Computed values

1. WGe2 (Pnma), (001) surface, 17.1 Å film: BEEF-vdW calculated band gap 0.00 eV
2. GaO (Immm): HSE06 calculated band gap 3.00 eV
3. CoIr$_{2}$Sc$_{3}$ (Cmmm), (010) surface, film thickness 6.7 Å: PBEsol calculated band gap 0.00 eV
4. Co$_{4}$Rh$_{2}$Ir (C2/m): HSE06 calculated band gap 0.00 eV
5. Se, (001) thin film, thickness ≈ 11 Å: HSE12s calculated band gap 0.00 eV
6. Al$_{8}$RhIr$_{2}$ (Immm): PBEsol calculated band gap 0.00 eV
7. Ti5PtZn2 (I4/mmm), (100) surface, 9.5 Å film: HISS calculated band gap 0.00 eV
8. Y5Bi4S (I4/m): HSE06 calculated band gap 0.00 eV
9. Cu$_{3}$MnN (Pm$\bar{3}$m): r²SCAN calculated band gap 0.00 eV
10. PtRu$_{6}$ (R$\bar{3}$m), (0001) surface, film thickness 15.4 Å: HSE12s calculated band gap 0.00 eV
11. GaPd$_{2}$Mn, (100) thin film, ~8 Å thick ({110} of the parent tetragonal lattice), outermost Ga replaced by Al: HSE06 calculated band gap 0.00 eV
12. In3GaPAs3 (P3m1): HISS calculated band gap 0.83 eV
13. TaMnNi6 (P4/mmm): AM05 calculated band gap 0.00 eV
14. Ag2La4HgSn (Pmmm): HISS calculated band gap 0.00 eV
15. CoRh$_{3}$Zr$_{4}$ (Pm): HSEsol calculated band gap 0.00 eV
16. La$_{2}$C$_{2}$O, (010) thin film, thickness ≈ 9 Å, indices referred to the ordered cell, B substituted for the outermost C: PBEsol calculated band gap 0.00 eV